First-principles data

r2SCAN+rVV10 predicts that FeSn<sub>2</sub>(CN)<sub>6</sub> (#147) has a single-axis rms displacement u<sub>rms</sub> (Fe, 0 K) of 0.041 Å, a single-axis rms displacement u<sub>rms</sub> (Sn, 0 K) of 0.042 Å, a single-axis rms displacement u<sub>rms</sub> (C, 0 K) of 0.062 Å and a single-axis rms displacement u<sub>rms</sub> (N, 0 K) of 0.074 Å.
r2SCAN+rVV10 predicts that ordered WSe<sub>0.5</sub>S<sub>1.5</sub> (#6) has a single-axis rms displacement u<sub>rms</sub> (W, 0 K) of 0.027 Å, a single-axis rms displacement u<sub>rms</sub> (Se, 0 K) of 0.036 Å and a single-axis rms displacement u<sub>rms</sub> (S, 0 K) of 0.043 Å.
r²SCAN predicts that NaNbSeS (P63mc) has a single-axis rms displacement u<sub>rms</sub> (Na, 0 K) of 0.066 Å, a single-axis rms displacement u<sub>rms</sub> (Nb, 0 K) of 0.033 Å, a single-axis rms displacement u<sub>rms</sub> (Se, 0 K) of 0.038 Å and a single-axis rms displacement u<sub>rms</sub> (S, 0 K) of 0.046 Å.
r²SCAN predicts that Au3O4 (P21/c) has a single-axis rms displacement u<sub>rms</sub> (Au, 0 K) of 0.030 Å and a single-axis rms displacement u<sub>rms</sub> (O, 0 K) of 0.056 Å.
r²SCAN gives La<sub>2</sub>ZnRuO<sub>6</sub> (#148) a single-axis rms displacement u<sub>rms</sub> (La, 0 K) of 0.036 Å, a single-axis rms displacement u<sub>rms</sub> (Zn, 0 K) of 0.040 Å, a single-axis rms displacement u<sub>rms</sub> (Ru, 0 K) of 0.030 Å and a single-axis rms displacement u<sub>rms</sub> (O, 0 K) of 0.062 Å.
r2SCAN+rVV10 predicts that Ba<sub>2</sub>MgZrSe<sub>5</sub> (#36) has a single-axis rms displacement u<sub>rms</sub> (Ba, 0 K) of 0.041 Å, a single-axis rms displacement u<sub>rms</sub> (Mg, 0 K) of 0.062 Å, a single-axis rms displacement u<sub>rms</sub> (Zr, 0 K) of 0.043 Å and a single-axis rms displacement u<sub>rms</sub> (Se, 0 K) of 0.044 Å.
r²SCAN gives base-centered orthorhombic (BCO) titanium nickelide a single-axis rms displacement u<sub>rms</sub> (Ti, 0 K) of 0.044 Å and a single-axis rms displacement u<sub>rms</sub> (Ni, 0 K) of 0.043 Å.
r2SCAN+rVV10 gives AgInP<sub>2</sub>Se<sub>6</sub> (#163) a single-axis rms displacement u<sub>rms</sub> (Ag, 0 K) of 0.061 Å, a single-axis rms displacement u<sub>rms</sub> (In, 0 K) of 0.044 Å, a single-axis rms displacement u<sub>rms</sub> (P, 0 K) of 0.047 Å and a single-axis rms displacement u<sub>rms</sub> (Se, 0 K) of 0.047 Å.
r²SCAN gives Mg<sub>2</sub>CdO<sub>3</sub> (#9) a single-axis rms displacement u<sub>rms</sub> (Mg, 0 K) of 0.050 Å, a single-axis rms displacement u<sub>rms</sub> (Cd, 0 K) of 0.040 Å and a single-axis rms displacement u<sub>rms</sub> (O, 0 K) of 0.055 Å.
r²SCAN gives Nb<sub>2</sub>AlC MAX phase a single-axis rms displacement u<sub>rms</sub> (Nb, 0 K) of 0.031 Å, a single-axis rms displacement u<sub>rms</sub> (Al, 0 K) of 0.053 Å and a single-axis rms displacement u<sub>rms</sub> (C, 0 K) of 0.050 Å.
r²SCAN gives KZn4B3O9 (P2/c) a single-axis rms displacement u<sub>rms</sub> (K, 0 K) of 0.076 Å, a single-axis rms displacement u<sub>rms</sub> (Zn, 0 K) of 0.045 Å, a single-axis rms displacement u<sub>rms</sub> (B, 0 K) of 0.056 Å and a single-axis rms displacement u<sub>rms</sub> (O, 0 K) of 0.064 Å.
r2SCAN+U gives Ba<sub>2</sub>Fe<sub>3</sub>O<sub>8</sub> (#2) a single-axis rms displacement u<sub>rms</sub> (Ba, 0 K) of 0.038 Å, a single-axis rms displacement u<sub>rms</sub> (Fe, 0 K) of 0.040 Å and a single-axis rms displacement u<sub>rms</sub> (O, 0 K) of 0.059 Å.
r²SCAN predicts that dysprosium orthovanadate (#88) has a single-axis rms displacement u<sub>rms</sub> (Dy, 0 K) of 0.030 Å, a single-axis rms displacement u<sub>rms</sub> (V, 0 K) of 0.036 Å and a single-axis rms displacement u<sub>rms</sub> (O, 0 K) of 0.056 Å.
r2SCAN+rVV10 gives K<sub>6</sub>MgBr<sub>8</sub> (#225) a single-axis rms displacement u<sub>rms</sub> (K, 0 K) of 0.067 Å, a single-axis rms displacement u<sub>rms</sub> (Mg, 0 K) of 0.066 Å and a single-axis rms displacement u<sub>rms</sub> (Br, 0 K) of 0.055 Å.
r²SCAN predicts that CuCoAlSe<sub>4</sub> (#91) has a single-axis rms displacement u<sub>rms</sub> (Cu, 0 K) of 0.046 Å, a single-axis rms displacement u<sub>rms</sub> (Co, 0 K) of 0.041 Å, a single-axis rms displacement u<sub>rms</sub> (Al, 0 K) of 0.054 Å and a single-axis rms displacement u<sub>rms</sub> (Se, 0 K) of 0.040 Å.
r²SCAN predicts that Mg<sub>6</sub>MnSe<sub>8</sub> (#225) has a single-axis rms displacement u<sub>rms</sub> (Mg, 0 K) of 0.061 Å, a single-axis rms displacement u<sub>rms</sub> (Mn, 0 K) of 0.043 Å and a single-axis rms displacement u<sub>rms</sub> (Se, 0 K) of 0.042 Å.
r²SCAN gives Ge(TeO<sub>3</sub>)<sub>2</sub> (#14) a single-axis rms displacement u<sub>rms</sub> (Ge, 0 K) of 0.036 Å, a single-axis rms displacement u<sub>rms</sub> (Te, 0 K) of 0.035 Å and a single-axis rms displacement u<sub>rms</sub> (O, 0 K) of 0.058 Å.
r²SCAN gives Mg<sub>3</sub>Al<sub>2</sub>N<sub>4</sub> (#15) a single-axis rms displacement u<sub>rms</sub> (Mg, 0 K) of 0.052 Å, a single-axis rms displacement u<sub>rms</sub> (Al, 0 K) of 0.042 Å and a single-axis rms displacement u<sub>rms</sub> (N, 0 K) of 0.052 Å.
r2SCAN+rVV10 gives Fe<sub>2</sub>TaTe<sub>3</sub> (#11) a single-axis rms displacement u<sub>rms</sub> (Fe, 0 K) of 0.044 Å, a single-axis rms displacement u<sub>rms</sub> (Ta, 0 K) of 0.033 Å and a single-axis rms displacement u<sub>rms</sub> (Te, 0 K) of 0.037 Å.
r²SCAN predicts that Ba<sub>2</sub>Mg<sub>2</sub>B<sub>2</sub>TeO<sub>10</sub> (#64) has a single-axis rms displacement u<sub>rms</sub> (Ba, 0 K) of 0.036 Å, a single-axis rms displacement u<sub>rms</sub> (Mg, 0 K) of 0.052 Å, a single-axis rms displacement u<sub>rms</sub> (B, 0 K) of 0.051 Å, a single-axis rms displacement u<sub>rms</sub> (Te, 0 K) of 0.029 Å and a single-axis rms displacement u<sub>rms</sub> (O, 0 K) of 0.058 Å.
r²SCAN gives diiron silicide (#164) a single-axis rms displacement u<sub>rms</sub> (Fe, 0 K) of 0.036 Å and a single-axis rms displacement u<sub>rms</sub> (Si, 0 K) of 0.045 Å.
r2SCAN+U gives BaW<sub>2</sub>O<sub>6</sub> (#12) a single-axis rms displacement u<sub>rms</sub> (Ba, 0 K) of 0.041 Å, a single-axis rms displacement u<sub>rms</sub> (W, 0 K) of 0.031 Å and a single-axis rms displacement u<sub>rms</sub> (O, 0 K) of 0.059 Å.
r2SCAN+U predicts that 4H-BaMnO3 (P63/mmc) has a single-axis rms displacement u<sub>rms</sub> (Ba, 0 K) of 0.035 Å, a single-axis rms displacement u<sub>rms</sub> (Mn, 0 K) of 0.034 Å and a single-axis rms displacement u<sub>rms</sub> (O, 0 K) of 0.055 Å.
r²SCAN gives Ag6IrF12 (R-3) a single-axis rms displacement u<sub>rms</sub> (Ag, 0 K) of 0.047 Å, a single-axis rms displacement u<sub>rms</sub> (Ir, 0 K) of 0.035 Å and a single-axis rms displacement u<sub>rms</sub> (F, 0 K) of 0.075 Å.